Calculated properties

- Ag3Al4CuPt2Rh2Ti4 in I-42m, #121: HISS+SOC (remark: doubtful: it includes the strain energy of another functional's geometry) energy of mixing from Ti2RhPtCu2Al2 and Ti2RhPtAg2Al2 in the P-4m2 structure 4.126 meV/atom